Calculations on the transition state of the gas-phase reaction Ru(EtCp)(dmpd) + Si(NH2)4 → Ru(dmpd)(NH2) + Si(NH2)3(cyclo[C(CH2CH3)CHCHCHCH]) (singlet path, step 2 of 2; second reactant: a molecular model of an amino group; surface modeled: silicon nitride; dmpd: 2,4-dimethylpentadienyl) with ωB97X-D3(BJ) (remark: another of the model's groups binds in the highest saddle, which may lie too low) yield a magnitude of ν_imag of 127 cm^-1, a ruthenium–nitrogen interatomic distance for the additional bond joining the reactants of 2.18 Å, a Mayer bond order (MBO) of the additional Ru–N bond linking the reactants of 0.40 and a sum of Hirshfeld charges on the atoms of the first reactant of 0.04 e.

Calculations on the first-order saddle point on the gas-phase protolysis pathway from SiCl(CH3)2(NH2) + NH3 to SiCl(CH3)(NH2)2 + CH4 (on the S = 0 spin surface) with ωB97X-D3(BJ) yield a magnitude of ν_imag of 1432 cm^-1, a silicon–hydrogen interatomic distance for the additional bond joining the reactants of 1.89 Å, a Mayer bond order (MBO) of the additional Si–H bond linking the reactants of 0.15 and a sum of Hirshfeld charges on the atoms of the first reactant of -0.19 e.

Calculations on the first transition state in the aqueous cleavage of the Si-O bond of Si(OH)3-OGa(OH)2(H2O) (a cluster model of a silicate of Ga) by F⁻ (3 further explicit waters, etchant at 1 mol/L, associative path; at this point: Si-F forms) with B3LYP-D4/C-PCM yield a magnitude of the imaginary frequency ν‡ of 197 cm^-1 and a bond angle between the attacking and departing groups of 82 degrees.

With ωB97X-D3(BJ), we obtain for the transition state of the gas-phase protolysis TaCp(CO)4 + HBr → TaBr(CO)4 + CpH (on the S = 0 spin surface) a magnitude of ν_imag of 119 cm^-1, a tantalum–hydrogen interatomic distance for the additional bond joining the reactants of 2.21 Å, a Mayer bond order (MBO) of the additional Ta–H bond linking the reactants of 0.14 and a sum of Hirshfeld charges on the atoms of the first reactant of 0.47 e.

With ωB97X-D3(BJ), we obtain for the first-order saddle point on the gas-phase protolysis pathway from Ta(CH3)Cl4 + HCl to TaCl5 + CH4 (on the S = 0 spin surface) a magnitude of ν_imag of 547 cm^-1 and a sum of Hirshfeld charges on the atoms of the first reactant of -0.04 e.

Calculations on the transition state of the gas-phase reaction Ru(C2H5)Cp(CO)2 + Si(OH)(OSiH3)3 → Ru(C2H5)(OH)(CO)2 + Si(OSiH3)3(cyclo[CHCHCHCHCH]) (singlet path, step 1 of 2; second reactant: a molecular model of a lone silanol; surface modeled: silica) with ωB97X-D3(BJ) (remark: another of the model's groups binds in the highest saddle, which may lie too low) yield a magnitude of ν_imag of 177 cm^-1 and a sum of Hirshfeld charges on the atoms of the first reactant of 0.14 e.

Calculations on the third transition state in the aqueous cleavage of the Y-O bond of Y(OH)2(H2O)-OSi(OH)3 (a cluster model of a silicate of Y) by H3PO4 (3 further explicit waters, etchant at 1 mol/L, a path on which the metal first binds the new group; at this point: Y-O breaks) with B3LYP-D4/C-PCM yield a magnitude of the imaginary frequency ν‡ of 94 cm^-1.

With ωB97X-D3(BJ), we obtain for the transition state of the gas-phase silylation MgCp2 + SiH4 → Mg(SiH3)Cp + CpH (on the S = 0 spin surface) a magnitude of ν_imag of 1177 cm^-1 and a sum of Hirshfeld charges on the atoms of the first reactant of 0.13 e.

With ωB97X-D3(BJ), we obtain for the transition state of the gas-phase oxidative addition IrCl(CO)3 + CH3OH → IrH(CH3O)Cl(CO)3 (singlet path) a magnitude of ν_imag of 1397 cm^-1 and a sum of Hirshfeld charges on the atoms of the first reactant of 0.08 e.

With ωB97X-D3(BJ), we obtain for the TS for gas-phase activation of CH3OH by Ir(CH2CHCH2)(CO)3 via oxidative addition to form IrH(CH2CHCH2)(CH3O)(CO)3 (on the S = 0 spin surface) a magnitude of ν_imag of 1414 cm^-1 and a sum of Hirshfeld charges on the atoms of the first reactant of 0.09 e.

Calculations on the protolysis transition state (MoF5 + HN(CH3)2 → Mo(N(CH3)2)F4 + HF, gas phase) (on the doublet surface) with ωB97X-D3(BJ) yield a magnitude of ν_imag of 219 cm^-1, a sum of Hirshfeld charges on the atoms of the first reactant of -0.14 e and a net spin population (α − β) on the first reactant moiety of 0.98.

With ωB97X-D3(BJ), we obtain for the first-order saddle point on the gas-phase protolysis pathway from Ga(CH3)F2 + HF to GaF3 + CH4 (on the S = 0 spin surface) a magnitude of ν_imag of 1158 cm^-1, a gallium–hydrogen interatomic distance for the additional bond joining the reactants of 1.84 Å, a Mayer bond order (MBO) of the additional Ga–H bond linking the reactants of 0.12 and a sum of Hirshfeld charges on the atoms of the first reactant of 0.07 e.

Calculations on the transition state of the gas-phase ligand exchange Cu(acac)2 + SiH(CH3)3 → CuH(acac) + Si(CH3)3(OC(CH3)(CHC(CH3)(O))) (doublet path; acac: acetylacetonate) with ωB97X-D3(BJ) yield a magnitude of ν_imag of 132 cm^-1, a copper–silicon interatomic distance for the additional bond joining the reactants of 2.75 Å, a Mayer bond order (MBO) of the additional Cu–Si bond linking the reactants of 0.29, a sum of Hirshfeld charges on the atoms of the first reactant of 0.10 e and a net spin population (α − β) on the first reactant moiety of 0.88.

With ωB97X-D3(BJ), we obtain for the TS of the ligand exchange InF3(g) + SiH2Cl2(g) → InHF2(g) + SiHCl2F(g) (on the S = 0 spin surface) a magnitude of ν_imag of 66 cm^-1, an indium–silicon interatomic distance for the additional bond joining the reactants of 2.96 Å, a Mayer bond order (MBO) of the additional In–Si bond linking the reactants of 0.16 and a sum of Hirshfeld charges on the atoms of the first reactant of -0.01 e.

With ωB97X-D3(BJ), we obtain for the transition state of the gas-phase protolysis VOCl3 + CH3CH(CH3)OH → VO(CH3CH(CH3)O)Cl2 + HCl (singlet path) a magnitude of ν_imag of 797 cm^-1 and a sum of Hirshfeld charges on the atoms of the first reactant of -0.12 e.

With ωB97X-D3(BJ), we obtain for the TS of the ligand exchange WO2Cl2(g) + BBr3(g) → WO2BrCl(g) + BBr2Cl(g) (2-step reaction in the singlet state, step 1) a magnitude of ν_imag of 137 cm^-1 and a sum of Hirshfeld charges on the atoms of the first reactant of 0.00 e.

Calculations on the TS for gas-phase activation of GeH4 by RhCl(PF3) via oxidative addition to form RhH(GeH3)Cl(PF3) (step 2 of 2 on the triplet surface) with ωB97X-D3(BJ) yield a magnitude of ν_imag of 386 cm^-1, a sum of Hirshfeld charges on the atoms of the first reactant of 0.02 e and a net spin population (α − β) on the first reactant moiety of 1.68.

With ωB97X-D3(BJ), we obtain for the TS for gas-phase activation of HBr by Pt(CH3)2(CO) via oxidative addition to form PtH(CH3)2Br(CO) (on the S = 0 spin surface) a magnitude of ν_imag of 458 cm^-1 and a sum of Hirshfeld charges on the atoms of the first reactant of 0.14 e.

With ωB97X-D3(BJ), we obtain for the first-order saddle point on the gas-phase protolysis pathway from SiBr2F2 + HF to SiBrF3 + HBr (on the S = 0 spin surface) a magnitude of ν_imag of 300 cm^-1 and a sum of Hirshfeld charges on the atoms of the first reactant of -0.11 e.

With ωB97X-D3(BJ), we obtain for the first-order saddle point on the gas-phase protolysis pathway from SiF3NH2 + NH3 to SiF2(NH2)2 + HF (on the S = 0 spin surface) a magnitude of ν_imag of 716 cm^-1 and a sum of Hirshfeld charges on the atoms of the first reactant of -0.23 e.

Calculations on the gas-phase addition TS for MoO2Br2 + HF → MoO(OH)Br2F (on the S = 0 spin surface) with ωB97X-D3(BJ) yield a magnitude of ν_imag of 896 cm^-1 and a sum of Hirshfeld charges on the atoms of the first reactant of 0.16 e.

With ωB97X-D3(BJ), we obtain for the TS of the ligand exchange HfF4(g) + SiH(CH3)3(g) → HfHF3(g) + SiF(CH3)3(g) (on the S = 0 spin surface) a magnitude of ν_imag of 140 cm^-1, a hafnium–silicon interatomic distance for the additional bond joining the reactants of 2.94 Å, a Mayer bond order (MBO) of the additional Hf–Si bond linking the reactants of 0.19 and a sum of Hirshfeld charges on the atoms of the first reactant of -0.12 e.

With ωB97X-D3(BJ), we obtain for the transition state of the gas-phase oxidative addition CuCp + CH3CH2I → Cu(C2H5)CpI (on the S = 0 spin surface) a magnitude of ν_imag of 247 cm^-1 and a sum of Hirshfeld charges on the atoms of the first reactant of -0.02 e.

With ωB97X-D3(BJ), we obtain for the transition state of the gas-phase ligand exchange WH2Cp2 + AlI3 → WHCp2I + AlHI2 (singlet path) a magnitude of ν_imag of 296 cm^-1, a tungsten–aluminum interatomic distance for the additional bond joining the reactants of 3.56 Å, a Mayer bond order (MBO) of the additional W–Al bond linking the reactants of 0.20 and a sum of Hirshfeld charges on the atoms of the first reactant of 0.40 e.

With ωB97X-D3(BJ), we obtain for the transition state of the gas-phase oxidative addition RhH(CO)3 + HF → RhH2F(CO)3 (singlet path) a magnitude of ν_imag of 1163 cm^-1 and a sum of Hirshfeld charges on the atoms of the first reactant of 0.31 e.

With ωB97X-D3(BJ), we obtain for the TS of the ligand exchange MoO2Cl2(g) + BBr3(g) → MoO2BrCl(g) + BBr2Cl(g) (2-step reaction in the singlet state, step 1) a magnitude of ν_imag of 130 cm^-1 and a sum of Hirshfeld charges on the atoms of the first reactant of 0.05 e.

Calculations on the first-order saddle point on the gas-phase protolysis pathway from B(CH3)(OCH3)2 + CH3OH to B(OCH3)3 + CH4 (on the S = 0 spin surface) with ωB97X-D3(BJ) yield a magnitude of ν_imag of 1436 cm^-1, a boron–hydrogen interatomic distance for the additional bond joining the reactants of 1.52 Å, a Mayer bond order (MBO) of the additional B–H bond linking the reactants of 0.16 and a sum of Hirshfeld charges on the atoms of the first reactant of -0.12 e.

Calculations on the TS of the ligand exchange HfI4(g) + SiH2Cl2(g) → HfHI3(g) + SiHCl2I(g) (on the S = 0 spin surface) with ωB97X-D3(BJ) yield a magnitude of ν_imag of 111 cm^-1, a hafnium–silicon interatomic distance for the additional bond joining the reactants of 2.99 Å, a Mayer bond order (MBO) of the additional Hf–Si bond linking the reactants of 0.20, a hafnium–chlorine interatomic distance for the additional bond joining the reactants of 2.76 Å, a Mayer bond order (MBO) of the additional Hf–Cl bond linking the reactants of 0.32 and a sum of Hirshfeld charges on the atoms of the first reactant of -0.04 e.